Compound  Space group  Case  Method  Remark  Substitution energy [eV]
YZrN2  P4/mmm  titanium incorporated on the yttrium sublattice (TiY), 1 in 8  PET-MAD-S 1.6 (machine-learned potential)  -  0.2
Y4C5  Pbam  zirconium incorporated on the yttrium sublattice (ZrY) (5-fold site), 1 in 16  r2SCAN  -  -0.5
Si5CGe4  P1  phosphorus incorporated on the germanium sublattice (PGe) (site 4 of 4), 1 in 12  PBEsol  doubtful: this method may have relaxed the cell to another structure than the given one  -0.1
tungsten diphosphide  C2/m  bismuth incorporated on the phosphorus sublattice (BiP) (6-fold site), 1 in 24  PBEsol  -  3.2
Mo2RuCu  P4mm  lead incorporated on the molybdenum sublattice (PbMo) (next to 2 Cu, 8 Mo and 4 Ru), 1 in 16  rev-vdW-DF2  doubtful: it includes the strain energy of another functional's geometry  2.3
B11 TiAu  -  copper incorporated on the titanium sublattice (CuTi), 1 in 16  MACE-MPA-0 (machine-learned potential)  -  1.4
K2PbSn2Se4  C2/m  antimony incorporated on the tin sublattice (SbSn), 1 in 12  r2SCAN  doubtful  1.2
AgHg2AlSe4  I-42m  gallium incorporated on the mercury sublattice (GaHg), 1 in 8  HSE06  doubtful: it includes the strain energy of another functional's geometry  0.1
zirconium silicon sulfide  P4/nmm  arsenic incorporated on the silicon sublattice (AsSi), 1 in 8  PET-OMat-S (machine-learned potential)  -  0.1
3R-copper indium oxide  -  platinum incorporated on the indium sublattice (PtIn), 1 in 7  rVV10  doubtful: it includes the strain energy of another functional's geometry  3.6
Ca5GaGe2  I4/mcm  In substituting for Ge, 1 in 8  HSE06  doubtful: it includes the strain energy of another functional's geometry  0.9
Sc2TiRh5B2  P4/mbm  phosphorus incorporated on the boron sublattice (PB), 1 in 8  r²SCAN+SOC  -  -0.2
trivanadium silicide  C2  zinc incorporated on the silicon sublattice (Zn_Si), 1 in 8  HSE06  doubtful: the cells may differ in a second way, such as a distortion that only some of them made, so their differences needn't come from the stated change  2.7
Ba5Au2Ga  Fmmm  silver incorporated on the gold sublattice (AgAu), 1 in 8  r2SCAN  doubtful: it includes the strain energy of another functional's geometry  1.1
PdPt2Sb2  R-3m  indium incorporated on the antimony sublattice (InSb), 1 in 14  PET-OMAD-S (machine-learned potential)  -  0.2
ordered Sb2Se0.5Te2.5  Cm  iodine incorporated on the tellurium sublattice (ITe) (site 3 of 5), 1 in 15  rVV10  doubtful  -0.4
Ca5Cu2Cd  Fmmm  lanthanum incorporated on the calcium sublattice (LaCa) (9-fold site), 1 in 20  r²SCAN+SOC  doubtful: it includes the strain energy of another functional's geometry  0.1
indium(III) antimonide-IV  Cmcm  scandium incorporated on the indium sublattice (ScIn) (site 1 of 2), 1 in 12  LDA  doubtful: it includes the strain energy of another functional's geometry  -1.4
Nb5W2Mo5  C2/m  tantalum incorporated on the niobium sublattice (TaNb) (next to 6 Mo, 6 Nb and 2 W), 1 in 15  PBEsol  -  -0.1
La2YAlO6  R-3  lutetium incorporated on the yttrium sublattice (LuY), 1 in 4  AM05  doubtful: it includes the strain energy of another functional's geometry  -0.1
potassium niobium oxide  Pm  hafnium incorporated on the potassium sublattice (HfK), 1 in 6  LDA  doubtful: it includes the strain energy of another functional's geometry  -0.5
ZrSnS4  Pmn21  Mo substituting for Sn, 1 in 4  rev-vdW-DF2  -  -0.6
CeNiB4  I4/mmm  barium incorporated on the cerium sublattice (BaCe) (21-fold site), 1 in 4  PBEsol  -  2.9
LuB2C  Pbam  germanium incorporated on the carbon sublattice (GeC), 1 in 8  optB88-vdW  doubtful: it includes the strain energy of another functional's geometry  4.0
Ga8Te3Se4S  P1  arsenic incorporated on the selenium sublattice (AsSe) (site 3 of 4), 1 in 8  MACE-MPA-0+D3(BJ) (machine-learned potential)  -  1.4
Ca2PtZn3Ga4  P-4m2  sodium incorporated on the calcium sublattice (NaCa), 1 in 8  PET-OMat-S (machine-learned potential)  -  1.4
CdSiP2  I-42d  Mn substituting for Si, 1 in 10  r²SCAN+rVV10  doubtful  1.1
Zr2Ni2Si3  P21/m  hafnium incorporated on the zirconium sublattice (HfZr) (9-fold site), 1 in 8  r2SCAN  -  0.4
rock-salt strontia  Fm-3m  rubidium incorporated on the strontium sublattice (RbSr), 1 in 16  r2SCAN  -  4.9
PbSnS2  P21/c  In substituting for Pb, 1 in 8  BEEF-vdW  -  0.8
cadmium indate  I41/amd  palladium incorporated on the indium sublattice (PdIn), 1 in 8  AM05  doubtful: it includes the strain energy of another functional's geometry  3.4
h-yttrium indium oxide  -  titanium incorporated on the indium sublattice (TiIn), 1 in 6  LDA  doubtful: it includes the strain energy of another functional's geometry  -3.7